Simulation summary

## InCuAu$_2$ (space group I$\bar{4}$m2, no. 119)
r²SCAN+SOC results
remark: doubtful: it includes the strain energy of another functional's geometry
E$_f$: -0.12 eV per atom

## HgBeSiSe$_4$ (space group I$\bar{4}$, no. 82)
DFT-r2SCAN results
electron band mass: 0.17 m_e

## C$_{22}$H$_{24}$S$_2$ (space group P$\bar{1}$, no. 2), under 1.5 GPa pressure
GW (G₀W₀@r²SCAN) results
calculated bandgap energy: 4.30 eV

## InCo$_3$Sc$_2$ (space group P6$_3$/mmc, no. 194)
WC results
calculated bandgap energy: 0.00 eV